Computed values

Q: What does PET-MAD-S 1.6 (machine-learned potential) give for Na3Ag5Se4 (P-43m, cubic)?
A: The vt (polycrystal) is 1.396 km/s and the θD from elastic constants is 165.5 K.

Task: estimate the PBE+D3(BJ) result for an InAl2PAs2(100) slab (Imm2, orthorhombic) (6.1 Å thin film).
Answer: conduction band minimum below the vacuum level 4.91 eV

Q: What does DFT-PBEsol give for a full-Heusler VMn2Si(110) slab (4.0 Å thin film) (remark: doubtful)?
A: The net magnetization is 0.67 Bohr magnetons per atom.

Q: What does DFT-PBE give for Hf3ZrO8 (Immm, orthorhombic) (remark: without LO-TO splitting)?
A: The highest optical phonon frequency at Γ is 770 1/cm.

Task: estimate the MACE-MPA-0 (machine-learned potential) result for NbW2Mo2 (C2/m, monoclinic).
Answer: frequency of the lowest Γ-point optical mode (negative values denote imaginary frequencies) 135.2 1/cm

Task: estimate the DFT (r2SCAN) result for the (11-20) surface of ilmenite NaBiO3 (R-3) (5.6 Å film).
Answer: conduction band minimum below the vacuum level 5.46 eV

Q: What does DFT-PBEsol give for B substituting for C (site 3 of 5) in SiC (P3m1) (5% B)?
A: The cell parameter a is 3.090 Å, the unit-cell parameter c is 12.71 Å, the doped-site bond distance d_avg, averaged over the 4 nearest neighbours is 1.948 Å and the per-atom volume change ΔV/V0 is 1.081 %.

Task: estimate the PBE+D3(BJ) result for antimony incorporated on the tellurium sublattice (9-fold site) in TaW3S6Te2 (P3m1, trigonal) (site fraction 1/6).
Answer: electronic DOS in a window of about ±0.4 eV centered on the Fermi energy 0.188 states/eV per atom